Formula, Space group, System, Theory, Remark, Result
rutile TiO2, P42/mnm, "Mo on Ti's site, net spin 0 μB at charge +2 and 1 μB at charge +1", DFT (r2SCAN), depends on the cell's size; such values missed their lab check, "Franck–Condon energy E_FC in final charge state +2, from the ground-state geometry of initial charge state +1 0.90 eV; mean number of phonons emitted (Huang–Rhys factor) on relaxing in charge state +2 from the charge +1 geometry 22; effective harmonic phonon energy of the q = +2 potential energy curve in the +2/+1 configuration coordinate diagram 33 meV; effective harmonic phonon energy of the q = +1 potential energy curve in the +2/+1 configuration coordinate diagram 28 meV"
the reaction AlBrI3* → AlI3* + Br* on Al-terminated D023-ZrAl3(110), -, -, rev-vdW-DF2, "this method missed its lab check; only an estimate, as no saddle converged; further bonds break past the saddle", "forward barrier E_a,fwd, referenced to the adsorbed reactant 0.56 eV"
amorphous Ga-Zn oxide (Ga:Zn = 1:2), -, "O atom (bonded to 1 Ga and 3 Zn; 3.45 Å from the defect) at interstitial H (charge -1; as H on metal; nearest metals Zn at 1.6 Å, Zn at 1.6 Å, Ga at 3.0 Å, Zn at 3.5 Å and Zn at 3.6 Å)", DFT (r2SCAN), "not checked against measurements; a learned potential made the glass; usually not the lowest form at this charge; includes a lasting rearrangement of the glass; without the cell's charged background, about 0.2 eV higher per unit of positive charge; with the core hole its sign may differ", initial-state ΔBE(O 1s) vs. the O mean in the defect-free film 0.35 eV; defect-induced initial-state shift in the O 1s binding energy of the same atom 0.06 eV
gaseous InMe3(C2H4), -, name: (ethylene)trimethylindium, binary-encounter-Bethe (BEB) theory on G0W0 levels//ωB97X-D3(BJ), not checked against measurements, "k_ion (Maxwellian electrons, k_BT = 2 eV) 6.6e-16 m³/s; k_ion (Maxwellian electrons, k_BT = 3 eV) 4.8e-15 m³/s; k_ion (Maxwellian electrons, k_BT = 5 eV) 2.9e-14 m³/s; k_ion (Maxwellian electrons, k_BT = 10 eV) 1.5e-13 m³/s"
amorphous In-Ga-Zn oxide (In:Ga:Zn = 4:2:3), -, "O atom (neighbours In at 2.11 Å (which has 5 O), In at 2.11 Å (5 O), In at 2.12 Å (5 O); 2.59 Å from the defect) at an O vacancy (charge +2; the missing O was bonded to 4 In; nearest metals In at 2.3 Å, In at 2.5 Å, In at 2.6 Å, Zn at 3.2 Å and In at 3.4 Å)", r²SCAN with half a core hole, such values missed their lab check; a learned potential made the glass, chemical shift of the O K absorption edge onset vs. the same atom with the defect absent 0.09 eV; O K-edge XAS spectral centroid relative to that of the same atom in the absence of the defect -0.06 eV
"(2×2)-O/Ru(0001) (0.25 ML, hcp hollow)", -, "surface Ru atom (bonded to 9 Ru, and to F of the adsorbate; 1.2 Å below the adsorbate-free surface's top heavy atom; one of 4 alike) beside the adsorbed product of the step WF6 → WF5* + F*, surface coverage 0.99 nm⁻²", r²SCAN ΔSCF on r²SCAN+rVV10 geometries, "its lab check passed, but had no case like this; the product may have lower forms", Ru 3d5/2 core-level binding energy relative to E_F (calibrated against one experimental peak) 279.72 eV; Ru 3d5/2 BE shift from the substrate signal -0.27 eV; initial-state part of BE(Ru 3d5/2) − BE(substrate Ru 3d5/2) -0.19 eV; final-state (screening) contribution to the Ru 3d5/2 binding energy shift from the substrate line -0.08 eV
c-diindium trioxide, -, "N_O-Vac_In complex, charge +1, spin 1/2, on the In site with 6 O at a mean 2.19 Å, about C1 symmetry, nucleus: In with 6 O at 2.15 to 2.33 Å, 3.49 Å from the atom with the most spin", PBEsol on HSE06 geometries, this charge is never the stable one, e²Qq/h of ¹¹⁵In 186 MHz; Voronoi atomic spin population ρ 0.004 electrons
4H-SiC, P63mc, "Al on Si's site next to O on C's site, in its lowest form at each charge", DFT (r2SCAN), not checked against measurements, "V_rel (q = 0) 4.3 Å^3; biaxial strain coefficient of the formation energy, (001) plane, tensile strain positive, charge state q = 0 -145 meV/%; strain derivative of the defect formation energy for uniaxial stress along [100] (tensile strain positive), charge state 0, minimum over defect orientations -111 meV/%; highest slope of formation energy vs. tensile strain among defect orientations, uniaxial stress along [100], charge 0 0 meV/%"
amorphous SiOₓ with x = 1.75 (modelled as Si40O70), -, "reaction Si-O + H2 → Si-H + H-O of one molecule with one Si-O bond, at one 1.63 Å bond picked for a low product, with the attacked Si bonded to 4 O, and the leaving O to 2 Si at an angle of 139° to the bond", PBE0-D3(BJ) on r²SCAN+rVV10 geometries, the glass is a bond-switching model, calculated band gap at Γ of the host cell before the molecule is added 6.37 eV; calculated Γ-point band gap of the supercell in the pre-reaction complex 6.37 eV; calculated Γ-point band gap of the cell at the transition state 6.42 eV; calculated product-state energy gap of the cell at the Gamma point 6.42 eV
AlSb (aluminium antimonide), -, "W_Al, 1 × 10^20 defects per cm^3, each with charge +1 and 2 unpaired electrons, no phonon scattering by free carriers", PBEsol (partly with r²SCAN force constants) + T-matrix and Boltzmann transport, the same calculation in r2SCAN missed its lab check on dopants that give free carriers; the defect's scattering is probably a little low; leaves out scattering by the defect's spin or reorientation, κ_lat at 300 K with the defect modeled as a pure force-constant perturbation 27.1 W/(m·K)
a free-standing (112) film of 8 cation layers cut from tetragonal (P42/nmc) Hf0.5Zr0.5O2, -, "indexed on a 3.6 × 3.6 × 5.2 Å cell, Hf and Zr in alternate planes, with 1 NH3 taken up on each face per 37 Å² cell", r²SCAN+rVV10, not checked against measurements; it may have no barrier to the lower form; sensitive to the arrangement of H; only metastable, "⟨d(NH2–cation)⟩ for NH2 bound to 1 cation (higher-vacuum-level surface) 2.07 Å; mean QTAIM charge of NH2 bonded to 1 cation at the surface with the higher vacuum energy level -0.58 e; ⟨d_M–O⟩ for μ_3-O at the higher-E_vac surface 2.10 Å; avg. O Bader charge (bound to 3 cations, higher-E_vac face) -1.31 e; ⟨d(OH–cation)⟩ for OH bound to 1 cation (higher-vacuum-level surface) 1.94 Å; mean QTAIM charge of OH bonded to 1 cation at the surface with the higher vacuum energy level -0.65 e"
Si (elemental silicon), -, "N_Si-S_Si complex, charge 0, spin 1/2, about C3v symmetry, nucleus: Si with 1 S at 2.31 Å and 3 Si at 2.33 to 2.35 Å, with the most spin, mean of 3 alike", PBEsol on HSE06 geometries, the cell is far too small for this state; sensitive to the k-mesh, Voronoi atomic spin population ρ 0.051 electrons
otherwise clean GaAs(110) under +3.0% in-plane strain, -, "reaction H* + H* → H2(g) (recombinative desorption) at two bonded surface atoms (Ga-H and As-H), lateral cell area of 1.44 nm²", RPBE//r²SCAN+rVV10, r2SCAN+rVV10 missed its lab check on barriers; a higher saddle may lie on the way, E_a 1.31 eV; reverse barrier height with respect to the products in their adsorbed state 1.38 eV
polar orthorhombic hafnium(IV) oxide, "Pca2_1, No. 29", "La_Hf-H_i complex, charge -1, spin 1/2, about C1 symmetry, nucleus: Hf with 7 O at 2.00 to 2.29 Å and 1 H at 2.21 Å, 2.21 Å from the atom with the most spin", hybrid DFT (HSE06), this charge is never the stable one; the electron may be partly the host's own; the isotropic part lacks core polarization, ¹⁷⁷Hf Fermi contact hyperfine interaction 7.86 MHz; ¹⁷⁷Hf anisotropic hyperfine parameter b (A∥ = a + 2b) 6.42 MHz
Ga-site vacancy near the interface of Al2O3 on GaAs(001) terminated by Ga, -, "9.0 Å into the GaAs from interface 2, the lower cation-terminated (001) face of GaAs against Al2O3, at a site bonded to 4 As", hybrid DFT (HSE06), one site in one model; a metastable level; the defect moves or rebonds away from this site; not converged with the cell's size; this method missed its lab check; includes rebonding, vertical charge transition level above the GaAs VBM (charge 0 → -1) 1.19 eV; energy gained by relaxing the defect in charge state -1 from the geometry of charge state 0 1.09 eV; ΔQ between the relaxed geometries of charge states 0 and -1 18.4 amu^½ Å
non-crystalline In–Ga–Zn oxide with [In]:[Ga]:[Zn] = 1:3:2, -, "O atom (bonded to 1 Ga and 2 Zn; 3.16 Å from the defect) at an O vacancy holding one H (charge -1; as H on metal; the missing O was bonded to 2 Ga and 1 Zn; nearest metals Ga at 1.6 Å, Zn at 1.7 Å, Ga at 1.9 Å, Ga at 2.9 Å and Zn at 3.4 Å)", LAK on r²SCAN geometries, "such values missed their lab check; a learned potential made the glass; it may ionize in a larger cell; metals trap two of the electrons, and in HSE06 such forms are almost never as stable as charge +1; the sign means little, as η is near 1", ¹⁷O NMR quadrupolar coupling parameter C_Q -3.97 MHz